Computed values

According to harmonic transition-state theory on rev-vdW-DF2, the reaction CH2CH(C)O* + O* → CHCH(C)O* + OH* on Mo(111) (remark: this method missed its lab check on barriers) has a log10 of the forward rate coefficient in s⁻¹ per surface site at 200 °C, for unit coverages of the reactants of -2.4, a log10 of the forward rate coefficient in s⁻¹ per surface site at 300 °C, for unit coverages of the reactants of 0.3, a log10 of the forward rate coefficient in s⁻¹ per surface site at 400 °C, for unit coverages of the reactants of 2.2 and a common logarithm of the rate constant of the back reaction in s⁻¹ per site, at 300 °C and unit coverages of 2.1.

At the rev-vdW-DF2 level, the Ge_Rh substitutional defect 0.5 Å beneath the Si-terminated MnP-type RhSi(011) surface (b < a < c setting, Ge relaxes off-site) (remark: metastable, as the impurity lies lower away from the site) shows a vertical position of Ge above the clean surface's outermost atoms of 0.56 angstrom, a Ge displacement from the ideal lattice site of 1.24 angstrom, a Ge–Rh nearest-neighbour distance of 2.51 angstrom, a Ge–Si nearest-neighbour distance of 2.56 angstrom, an atoms-in-molecules (AIM) charge of germanium of 0.22 e and a maximal displacement magnitude among host atoms of 0.28 angstrom.

According to r2SCAN meta-GGA, slip by 1/2[11̄0] on the (111) plane in silicon [#227] (shuffle-type slip, interplanar direction extended by 3%, energy counted with the work against the fixed normal stress) (remark: not checked against measurements) has a γus (normal and lateral relaxation) of 1785 mJ/m² and a fractional slip displacement at the energy maximum, with lateral as well as normal relaxation of 0.5.

According to transition-state theory on rev-vdW-DF2//r²SCAN+rVV10, tricarbonyl(trimethylenemethane)ruthenium adsorbed on a full inhibitor layer of pivalic acid (bound by tBuCOOH → C5H9O2* + ½ H2; 3.8 per nm²), less one molecule per cell, on clean Ru(0001) (1.57 nm² slab cell, gas phase at 10 Pa) (remark: not checked against measurements; it binds more strongly between the inhibitors; with estimated vibrations) has a log10 of the equilibrium fractional coverage by the intact molecule at 250 °C, ignoring reactions of -10.3.

According to ωB97X-D3(BJ), gaseous HfF4(NCMe)⁻ (doublet, anion of: (acetonitrile)tetrafluorohafnium) has a minimum center–ligand bond length r(Hf–F) of 1.957 angstrom, a longest Hf–F distance from the central atom to a ligand of 1.984 angstrom, a R_Hf–N of 2.121 angstrom, a θ_min(F–Hf–F) of 91 degrees, a θ_max(F–Hf–F) of 174 degrees and a smallest F–Hf–N bond angle of 87 degrees.

According to harmonic transition-state theory on rev-vdW-DF2, the reaction Ni(Me-amd)* → Ni(CH3NC(CH2)NCH3)* + H* on Si-terminated NiSi2(111) (Me-amd: N,N'-dimethylacetamidinate) (remark: this method missed its lab check on barriers) has a log10(k1/s⁻¹), forward step, T = 200 °C of -2.2, a log10(k1/s⁻¹), forward step, T = 300 °C of 0.3, a log10(k1/s⁻¹), forward step, T = 400 °C of 2.0 and a common logarithm of the rate constant of the back reaction in s⁻¹ per site, at 300 °C and unit coverages of 8.1.

According to r2SCAN meta-GGA, an O atom (bonded to 1 In, 1 Ga and 1 Zn; to 2 In, 1 Ga and 1 Zn without the defect; 3.58 Å from the defect) at interstitial H (charge -1; as a hydroxyl; nearest metals Ga at 2.4 Å, In at 2.6 Å, Ga at 2.7 Å, Ga at 2.9 Å and Zn at 3.1 Å) in a-InGaZnO₄ (cooling rate 3 K/ps) (remark: not checked against measurements; a learned potential made the glass; metals trap two of the electrons, and in HSE06 such forms are almost never as stable as charge +1; without the cell's charged background, about 0.2 eV higher per unit of positive charge; with the core hole its sign may differ) has an O 1s binding energy shift without final-state effects, relative to the O average in the defect-free film of -0.48 eV and a defect-induced initial-state shift in the O 1s binding energy of the same atom of -0.86 eV.

According to r2SCAN meta-GGA, cobalt incorporated on the aluminum sublattice (CoAl) in ordered In₀.₁₂₅Al₀.₈₇₅N [#8] (atomically ordered alloy, substitution at the 4b Wyckoff site, 4 neighbouring N atoms, average site–N distance 1.89 Å) has a no. of unpaired e⁻ (charge +2) of 0.0, a no. of unpaired e⁻ (charge 0) of 4, a no. of unpaired e⁻ (charge -1) of 3, a m_loc(Co), q = 0, PAW-sphere projection of 2.83 μ_B and a m_loc(Co), q = -1, PAW-sphere projection of 2.48 μ_B.

According to HSE06 hybrid DFT, orthorhombic rhodium germanide (relaxed using the r2SCAN functional, b the shortest axis and c the longest) has a mean Fermi velocity vF of 5.93 ×10⁵ m/s.

At the r²SCAN with semicore states level, an O atom (bonded to 2 In and 2 Zn at 1.97 to 2.35 Å) in a-In-Zn-O (cation ratio In:Zn = 1:5) (defect-free quenched configuration #2) (remark: such values missed their lab check; a learned potential made the glass) shows a ¹⁷O NMR quadrupolar coupling parameter C_Q of -2.05 MHz.

At the DLPNO-CCSD(T)/CBS//B3LYP-D4 plus ωB97M-V/SMD solvation level, the aqueous cleavage of the Si-H bond of SiH(SiH3)2-H (a cluster model of silicon) by HO2⁻ (keeping its O-O bond) (3 additional explicit water molecules, 1 M etchant, associative mechanism) (remark: this method missed its lab check) shows a relative Gibbs energy of the pre-reactive complex (25 °C, separated reactants as zero) of 27.3 kJ mol⁻¹, a Gibbs free energy change at 25 °C from the separated reactants to transition state 1 (Si-O bond-forming step) of 35.3 kJ mol⁻¹, a free energy ΔG of the reaction intermediate referenced to infinitely separated reactants (adduct, 25 °C) of 26.1 kJ mol⁻¹, a Gibbs free energy ΔG at 25 °C of the second transition state, in which the Si–H bond breaks and hydrogen is transferred, referenced to infinitely separated reactants of 80.7 kJ mol⁻¹ and a G(product complex) − G(separated reactants) at 25 °C of -34.2 kJ mol⁻¹.

At the r2SCAN meta-GGA level, a Zn atom (bonded to 4 O; 2.84 Å from the defect) at interstitial H (charge -1; as a hydroxyl; nearest metals Zn at 2.5 Å, Ga at 2.5 Å, In at 2.8 Å, Zn at 2.8 Å and In at 3.0 Å) in amorphous oxide with a metal composition of In:Ga:Zn = 2:2:1 (remark: such values missed their lab check; a learned potential made the glass; metals trap two of the electrons, and in HSE06 such forms are almost never as stable as charge +1) shows a nuclear quadrupole coupling constant C_Q of ⁶⁷Zn of 20.8 MHz and an asymmetry parameter of the nuclear quadrupole interaction of 0.55.

According to PBE0-D3(BJ)/SMD//B3LYP-D4, the splitting of the germanium model compound Ge(GeH₃)(OH)₂-GeH₃ at the Ge-Ge bond by the NH₂O⁻ anion in water (3 additional explicit water molecules, 1 M etchant, associative mechanism) (remark: this method missed its lab check; the change with temperature is unreliable; ωB97M-V's barriers for Ge and SiGe are far above those from measured etch rates) has a per-bond log10 TST rate (rate in s⁻¹) for 1 M etchant at T = 80 °C of 1.1.

At the scalar-relativistic MP2 level, the isolated neutral K–Au diatomic system (lowest electronic state found, relative to the separated-atom limit) (remark: not checked against measurements) shows an interaction energy ΔE_int at 1.6 Å of 11.25 eV, an interaction energy ΔE_int at 1.8 Å of 4.002 eV, an interaction energy ΔE_int at 2 Å of 0.504 eV, an interaction energy ΔE_int at 2.2 Å of -1.302 eV and an interaction energy ΔE_int at 2.4 Å of -2.227 eV.

At the a collision-limit estimate on ωB97M-V//PBE0-D3(BJ) level, the gas-phase reaction Ti(NHMe)(NMe2)3 → Ti(NMe2)3 + NHMe (remark: not checked against measurements; unsure, as CCSD(T) disagrees) shows a common logarithm of an upper bound on the high-pressure-limit rate constant in s⁻¹ at 200 °C of -18.3, a common logarithm of an upper bound on the high-pressure-limit rate constant in s⁻¹ at 300 °C of -11.8 and a common logarithm of an upper bound on the high-pressure-limit rate constant in s⁻¹ at 400 °C of -7.3.

At the r²SCAN-D4//ωB97X-D3(BJ) (ωB97X-V for some structures) level, the gas-phase oxidative addition MoCp(CO)(NO) + H2 → MoH2Cp(CO)(NO) (remark: the same calculation in ωB97M-V missed its lab check on activation energies) shows a transition-state enthalpy at 298 K (relative to the separated reactants, quintet path, step 2 of 2) of 194.4 kJ/mol.